Calculated properties

Calculations on TiSiO4 (space group #63) with PBEsol yield an energy relative to the F-43m phase of 75.37 meV atom⁻¹.
Calculations on InBi (space group #59) with LDA (remark: doubtful) yield an energy relative to the F-43m phase of -52.25 meV atom⁻¹.
Calculations on InAlSb2 (space group #160) with PBEsol yield an energy relative to the F-43m phase of 0.19 meV atom⁻¹.